Simulation summary

| crystal | space group | case | theory | remark | result |
|---|---|---|---|---|---|
| wurtzite GaN | - | point defect Rh_Ga, spin-polarized, total moment 2 μB at charge state 0 and 3 μB at charge state -1 | HISS + one-dimensional multiphonon theory with HSE06 coupling | such values missed their lab check badly, and real capture can be far faster | direct MPE electron capture cross section at room temperature (initial charge 0) 6.6e-20 cm² |
| β-Si3N4 | P63/m | B on Si's site next to interstitial H, net spin 0 μB at charge 0 and 1 μB at charge -1, in a metastable form at charge 0 | HISS + one-dimensional multiphonon theory with HSE06 coupling | a lower electronic state was found; one charge is never the lowest (negative U); the carrier changes its orbital on the way; one vibration describes it poorly; from an extrapolated curve; such values missed their lab check badly, and real capture can be far faster | direct MPE electron capture cross section at room temperature (initial charge 0) 1.4e-19 cm² |
| 4H-SiC | - | (V_C–V_C) defect complex, both on k sites of C, spin moment 1 μB in charge state -1 and 0 μB in charge state -2 | HISS + one-dimensional multiphonon theory with HSE06 coupling | such values missed their lab check badly, and real capture can be far faster | direct MPE electron capture cross section at room temperature (initial charge -1) 1.2e-16 cm² |
| Si-I | - | point defect Mg_Si, spin-polarized, total moment 1 μB at charge state -1 and 0 μB at charge state -2 | r2SCAN + one-dimensional multiphonon theory with HSE06 coupling | the carrier changes its orbital on the way; from an extrapolated curve; such values missed their lab check badly, and real capture can be far faster | direct MPE electron capture cross section at room temperature (initial charge -1) 6.3e-17 cm² |
| monoclinic HfO2 | P2_1/c | point defect C_O, O site in a shell of 3 Hf, mean radius 2.08 Å, charge states +4 and +3 with net moments of 0 μB and 1 μB respectively, the +3 state being metastable | r2SCAN + one-dimensional multiphonon theory with HSE06 coupling | it has rearranged away from the named sites; other routes probably dominate; depends on where the coupling is taken; such values missed their lab check badly, and real capture can be far faster | direct MPE electron capture cross section at room temperature (initial charge +4) 7.8e-20 cm² |
| m-ZrO2 | - | point defect Os_Zr, spin-polarized, total moment 2 μB at charge state 0 and 1 μB at charge state -1 | HISS + one-dimensional multiphonon theory with HSE06 coupling | depends on where the coupling is taken; such values missed their lab check badly, and real capture can be far faster | direct MPE electron capture cross section at room temperature (initial charge 0) 5e-17 cm² |
| InGaZnO4 | P2/m | vacancy of Ga next to a vacancy of O, with its cations ordered, on the O site with 2 Ga + 2 Zn neighbours at a mean 1.99 Å, net spin 2 μB at charge +1 and 1 μB at charge 0 | DD-r2SCAN + one-dimensional multiphonon theory with HSE06 coupling | one charge is never the lowest (negative U); from an extrapolated curve; other routes probably dominate; depends on where the coupling is taken; such values missed their lab check badly, and real capture can be far faster | direct MPE electron capture cross section at room temperature (initial charge +1) 2.9e-18 cm² |